| compound | space group | theory | result |
|---|---|---|---|
| Mg4SeTe3 | P3m1 | PBE | mean atomic volume 32.5 A^3/atom |
| In3PAsSb | P3m1 | PBEsol | compression modulus 53 GPa |
| InGaAsSb | R3m | PET-OMat-S (machine-learned potential) | mean atomic volume 30.2 A^3/atom |
| LaGaPb | P63/mmc | MACE-MPA-0 (machine-learned potential) | Hill shear modulus 14.56 GPa; VRH-averaged elastic modulus E 39.90 GPa; C11 68.39 GPa; C12 52.99 GPa; C13 38.66 GPa; C33 65.62 GPa |